crystal; space group; theory; result
trigonal intermetallic CaMg2Bi2; No. 164; DSH; theoretical smallest direct gap 1.032 eV
hexagonal intermetallic InAgZn; No. 187; PET-MAD-S 1.6 (machine-learned potential); "elastic constant C11 104.0 GPa; elastic constant C12 71.32 GPa; elastic constant C13 37.78 GPa; elastic constant C33 77.99 GPa; elastic constant C44 -11.89 GPa"
orthorhombic intermetallic FePtNi2; No. 22; r2SCAN+rVV10; volume 12.1 Å³/atom
chalcopyrite As2MgSn; -; PET-OMAD-S (machine-learned potential); "elastic constant C44 28.58 GPa; highest zone-centre vibration of the computed cell 280.5 cm⁻¹; Poisson's ratio (Hill average) 0.316; longitudinal speed of sound in a polycrystal 4.154 km/s; transverse speed of sound in a polycrystal 2.153 km/s; elastic Debye temperature 237.5 K"